DFT results

Cu$_2$TiS$_3$ (space group No. 12)
functional: PET-OMAD-S (machine-learned potential)
shear modulus (Hill average): 30.05 GPa
Young's modulus (Hill average): 77.96 GPa
Poisson's ratio (Hill average): 0.297
longitudinal speed of sound in a polycrystal: 4.774 km/s
transverse speed of sound in a polycrystal: 2.565 km/s
elastic Debye temperature: 335.4 K

Fr$_3$Cs$_3$H$_2$Br$_4$ (space group No. 12)
functional: PET-MAD-S 1.6 (machine-learned potential)
shear modulus (Hill average): 4.40 GPa
Young's modulus (Hill average): 11.33 GPa
Poisson's ratio (Hill average): 0.287
longitudinal speed of sound in a polycrystal: 1.841 km/s
transverse speed of sound in a polycrystal: 1.006 km/s
elastic Debye temperature: 94.45 K

Ni$_3$InSi$_2$ (space group No. 191)
functional: MACE-MPA-0 (machine-learned potential)
shear modulus (Hill average): 73.34 GPa
Young's modulus (Hill average): 187.3 GPa
elastic constant C11: 234.0 GPa
elastic constant C12: 81.52 GPa
elastic constant C13: 86.99 GPa
elastic constant C33: 289.6 GPa

barium fluosilicate (space group No. 225)
functional: DFT-LDA
shear modulus (Hill average): 18.66 GPa
Young's modulus (Hill average): 50.44 GPa
elastic constant C11: 144.1 GPa
elastic constant C12: 12.71 GPa
elastic constant C44: 5.06 GPa

Ge3Si2C (space group I-4m2)
functional: PET-OMAD-S (machine-learned potential)
shear modulus (Hill average): 55.04 GPa
Young's modulus (Hill average): 138.9 GPa
elastic constant C11: 174.3 GPa
elastic constant C12: 45.65 GPa
elastic constant C13: 69.72 GPa
elastic constant C33: 157.5 GPa

LaLu$_2$Ga$_2$ (space group No. 139)
functional: PET-OMat-S (machine-learned potential)
shear modulus (Hill average): 27.51 GPa
Young's modulus (Hill average): 70.58 GPa
elastic constant C11: 72.10 GPa
elastic constant C12: 42.94 GPa
elastic constant C13: 38.66 GPa
elastic constant C33: 108.9 GPa

CSi$_5$ (space group No. 10)
functional: r²SCAN
shear modulus (Hill average): 77.57 GPa
Young's modulus (Hill average): 188.8 GPa
Poisson's ratio (Hill average): 0.217
Vickers hardness (empirical estimate): 11.71 GPa
longitudinal speed of sound in a polycrystal: 9.175 km/s
transverse speed of sound in a polycrystal: 5.514 km/s

ZrNiSi$_4$ (space group No. 166)
functional: GGA-PBEsol
shear modulus (Hill average): 75.70 GPa
Young's modulus (Hill average): 192.7 GPa
elastic constant C11: 222.5 GPa
elastic constant C12: 106.1 GPa
elastic constant C13: 80.67 GPa
elastic constant C33: 297.1 GPa

SrPtZn (space group No. 194)
functional: SevenNet-l3i5 (machine-learned potential)
shear modulus (Hill average): 15.90 GPa
Young's modulus (Hill average): 43.80 GPa
elastic constant C11: 104.6 GPa
elastic constant C12: 78.84 GPa
elastic constant C13: 49.41 GPa
elastic constant C33: 51.11 GPa

BaCd$_2$C$_3$N$_6$ (space group No. 12)
functional: PET-OMAD-S (machine-learned potential)
shear modulus (Hill average): 20.81 GPa
Young's modulus (Hill average): 57.15 GPa
highest zone-centre vibration of the computed cell: 2021 cm⁻¹
energy of mixing from CdCN2 and BaCN2 in the R-3m structure: 6.922 meV/atom
Poisson's ratio (Hill average): 0.373
longitudinal speed of sound in a polycrystal: 4.774 km/s

CaBiPO$_6$ (space group No. 149)
functional: GGA-PBEsol
shear modulus (Hill average): 52.97 GPa
Young's modulus (Hill average): 137.1 GPa
elastic constant C11: 256.0 GPa
elastic constant C12: 132.5 GPa
elastic constant C13: 50.60 GPa

Nb$_5$Ni (space group No. 65)
functional: MACE-MPA-0 (machine-learned potential)
shear modulus (Hill average): 42.05 GPa
Young's modulus (Hill average): 117.2 GPa
Poisson's ratio (Hill average): 0.394
longitudinal speed of sound in a polycrystal: 5.306 km/s
transverse speed of sound in a polycrystal: 2.222 km/s
elastic Debye temperature: 291.0 K